Calculated properties

Ru vacancy in amorphous Ru80P20, mean across local environments, one per site by RPBE on r2SCAN geometries (remark: not checked against measurements; a learned potential made the glass; sites were chosen for an easy hop of the host's atom) => vacancy hopping barrier through exchange with a neighbouring Ru atom 0.92 eV
a vacancy of Ru in amorphous Ru46W28N26, mean over sites by DFT-r2SCAN (remark: not checked against measurements; a learned potential made the glass; only 2 sites gave a value; sites were chosen for an easy hop of the host's atom) => vacancy hopping barrier through exchange with a neighbouring Ru atom 0.90 eV